Simulation summary

- trigonal zirconium titanium nickel silicide (ZrTi2Ni3Si3) (space group P3m1), +3% biaxial strain in the (0001) plane, other dimensions held: GW (G₀W₀@r2SCAN) calculated electronic band gap 1.12 eV
- MgZn5Te6 (space group P3m1): GLLB-SC mh* (harmonic average over directions) 0.282 m0
- orthorhombic Au3Cu2 intermetallic (space group Immm): HSE V/N 15.4 Å3/atom
- rhombohedral potassium magnesium antimonide (KMg4Sb3) (space group R-3m): r²SCAN mh* (harmonic average over directions) 0.313 m0
- trigonal Ga2In4P3As3 (space group P3m1), at 2 GPa: HSE calculated electronic band gap 0.91 eV
- Cu3Sn (space group I4/mmm): HSE electronic DOS in a window of about ±0.2 eV centered on the Fermi energy 0.182 states/eV per atom, avg. Fermi velocity vF 11.47 10⁵ m/s
- triclinic indium aluminum gallium selenide (In2AlGaSe4) (space group P1): HSE (remark: doubtful: it includes the strain energy of another functional's geometry) ΔH_mix relative to InAlSe2 (Cc) and InGaSe2 (Cc) 1.615 meV/atom
- rhombohedral SrCs2Se2O8 (space group R-3m): HSE V/N 18.3 Å3/atom
- Mg2Cd2Hg2TeS5 (space group C2), +3% uniaxial strain along [010]: HSE calculated direct gap Eg,dir 1.544 eV, strain energy per atom 2.043 meV/atom, uniaxial stress (tension positive) 0.873 GPa
- cubic LaYCuZn intermetallic (space group F-43m): AM05 calculated electronic band gap 0.00 eV
- tetragonal iron lead silicide (Fe6PbSi) (space group P4/mmm): SOGGA11 V/N 13.3 Å3/atom
- triclinic As2OSeS (space group P1), -2.4% biaxial strain in the (010) plane, other dimensions held: HSE06+D3(BJ) calculated direct gap Eg,dir 1.351 eV, strain energy per atom 4.514 meV/atom, ⟨σ∥⟩ (tension positive) -1.612 GPa